First-principles data

formula; symmetry; system; functional; remark; result
Mg2C3; Pnnm; -; HISS; -; "theoretical E_g (HISS) 2.75 eV; theoretical difference between the lowest direct and fundamental band gaps (E_dir − E_g) in HISS 1.13 eV"
Sr2GaTaO6 (strontium gallium tantalate); I4/m; -; HSE06; -; theoretical band-gap energy 5.69 eV
BaLaZr3Ru2SnS; P4/nmm; -; a learned potential, on a structure that the potential relaxed and DFT didn't; -; "MLIP-relaxed volume (no DFT relaxation) 24.44 Å³ per atom; E_f (MLIP energy and geometry, not DFT-relaxed) -1.043 eV atom⁻¹; MLIP energy above competing phases (MLIP-relaxed structure, no DFT relaxation) 48 meV/atom"
Si2Se3S; I212121; -; r2SCAN+rVV10; -; enthalpy of formation -0.52 eV atom⁻¹
Pt3InN (platinum indium nitride); Pm-3m; (210) face; r2SCAN; -; workfunction 5.19 eV
Ba6Mg19In4; F-43m; -; r2SCAN; -; average volume per atom 29.6 Å³ per atom
Zr9Ta7N24 (zirconium tantalum nitride); R3; -; r2SCAN; -; bulk elastic modulus 248 GPa
intermetallic Y10Rh3Pd27; I4; -; r2SCAN; -; average volume per atom 17.1 Å³ per atom
Ba2HfTiO6 (barium hafnium titanium oxide); Fm-3m; -; r2SCAN; -; "mass per unit volume 7.29 g/cm³; signed distance to the hull of all other phases (positive above) 5 meV/atom; E_coh 6.74 eV atom⁻¹"
CsSc4SnO2Te2; P4/mmm; -; r2SCAN; -; average volume per atom 24.4 Å³ per atom
intermetallic Ru8PdPt; R3m; (0001) face; r2SCAN; on the Pd side of (0001), next to Pd; "r2SCAN E_act for surface dissociation of H2 (gas-phase initial state) 0.02 eV; r2SCAN activation energy for dissociation of adsorbed H2 0.13 eV; r2SCAN saddle-point energy for H2 dissociation 0.02 eV; energy of dissociatively adsorbed H2 with adjacent fragments, using the r²SCAN functional -0.67 eV"
BeZnPo2; I-42d; (103) surface; r2SCAN; -; specific surface energy 0.42 J/m²